Simulation summary

Si(100)-(2×1):H with one H on each dimer atom, etch step (*Si)2(*SiH)SiH + NH3(g) → (*Si)2SiH(NH2) + *SiH2 (NH3 breaking the Si-Si dimer bond), 1.18 nm^2 surface supercell / transition-state theory on ωB97M-V//r²SCAN+rVV10 (remark: r2SCAN+rVV10 missed its lab check on barriers) / log10 of the pseudo-first-order rate constant in s⁻¹ per free site, from the gas at 1 Torr and 25 °C: -12.1 / log10 of the pseudo-first-order rate constant in s⁻¹ per free site, from the gas at 1 Torr and 250 °C: -5.6 / log10 of the pseudo-first-order rate constant in s⁻¹ per free site, from the gas at 1 Torr and 600 °C: -2.0 / log10 of the surface reaction rate constant in s⁻¹ at 25 °C, from the adsorbed state: -6.3 / log10 of the surface reaction rate constant in s⁻¹ at 250 °C, from the adsorbed state: 1.5
bare, unpassivated (0001) surface of the α polymorph of Al2O3, surface Al atom (bonded to 3 O, and to Br of the adsorbate; 0.5 Å above the adsorbate-free surface's top heavy atom) beside reacted HBr (split into Br (on Al) and H (on O)), areal coverage of 0.73 per square nanometer / HSE06 ΔSCF on r²SCAN+rVV10 geometries (remark: its lab check passed, but had no case like this; its calibration, in a metal, may not carry over; other products may be lower) / Al 2p3/2 BE (vs. E_vac of the adsorbate-free surface, one-point calibration to experiment): 78.63 eV
surface reaction CH3CCH(a) → CH2CCH(a) + H(a) on the Si termination of hexagonal MoSi2(10-11) / optB88-vdW//rev-vdW-DF2 (remark: the same calculation in rev-vdW-DF2 missed its lab check) / activation energy from the adsorbed reactant: 0.68 eV / TS energy vs. gas-phase reactant: -1.88 eV
gas-phase dissociation AlCl(NHMe) → AlCl + NHMe / ωB97M-V//ωB97X-D3(BJ) (remark: not checked against measurements) / ΔE_diss(0 K): 1.97 eV
adsorbed Co cluster of size n = 6 on Cu(100), not reacted with the substrate / RPBE (remark: the same calculation in r2SCAN+rVV10 missed its lab check) / energy of the heaped or upright form less the flat-lying form: 0.19 eV
all-amorphous SiO2-on-InGaZnO4 stack, O atom (bonded to 1 H at 1.02 Å, 1 Si at 1.67 Å and 1 In at 2.14 Å; bonded to the added H; 1.3 Å into the amorphous SiO2 from the interface) at an O vacancy with added 2 H (charge +4; 0.8 Å into the amorphous SiO2 from the interface) in a stack / r²SCAN ΔSCF on HSE06 geometries (remark: atoms' shifts narrowly missed their lab check; one small model of the interface; includes a wider rearrangement of the stack; the passivant doesn't stay bonded at the defect; includes this model's interface dipole) / O 1s XPS peak shift toward higher binding energy from the average position inside the amorphous InGaZnO4 before the defect is introduced: 4.08 eV
Rh(acac)(CO)* dissociation on Rh(111) (forming Rh(CO)* + acac*), acac: acetylacetonate / rev-vdW-DF2 (remark: this method puts whole depositions too far uphill) / reaction energy at infinite separation of the adsorbed species: 0.49 eV
amorphous TiO2 with 4.1 OH per nm², bis(ethylcyclopentadienyl)ruthenium adsorbed on a full inhibitor layer of (dimethylamino)trimethylsilane (bound by SiMe3(NMe2) + H* → SiC3H9* + C2H7N; 3.4 per nm²), 1.46 nm² cell, gas at 10 Pa / transition-state theory on ωB97M-V//r²SCAN+rVV10 (remark: not checked against measurements; one patch of a glass that a learned potential made; with estimated vibrations) / log10 θ_mol,eq (fractional, non-reactive) at 250 °C: -6.9
TS2 for aqueous Si–O hydrolysis of Si(OH)3-OSiH3 (SiO2 cluster model) by H2O, 1 further explicit water, in pure water, associative path; at this point: Si-O breaks and 2 H transfers / ωB97M-V/SMD//B3LYP-D4 / Wiberg bond index of the Si–O bond to the leaving group: 0.49 / IAO-derived charge of the silicon center: 1.87 e / IAO atomic charge on the departing O atom: -1.01 e
reaction RuCl(OH)(g) → RuCl(g) + OH(g) / B2GP-PLYP-D3(BJ)//ωB97X-D3(BJ) (remark: not checked against measurements) / ΔE_diss(0 K): 3.78 eV
a-AlOF, reaction Al(CH3)* + F* + CH4(g) → Al(CH3)2* + HF(g) at a top Al atom (originally bonded to 4 F and 2 O), reconstructed surface, 1.39 nm² cell / r²SCAN+rVV10 (remark: not checked against measurements; a state may be metastable; one site of one small amorphous model) / energy change on ligand uptake: 3.00 eV
Ru(0001), with a quarter layer of O in hcp hollows (2×2), surface Ru atom (bonded to 9 Ru, and to O of the adsorbate; 1.1 Å below the adsorbate-free surface's top heavy atom) beside intact adsorbed AlMe2(OiPr), coverage 0.99 per nm² / PBEsol ΔSCF on r²SCAN+rVV10 geometries (remark: its lab check passed, but had no case like this) / Ru 3d5/2 binding energy (referenced to the Fermi level, calibrated to one measured line): 279.81 eV / Ru 3d5/2 chemical shift referenced to the substrate's own Ru 3d5/2 line: -0.19 eV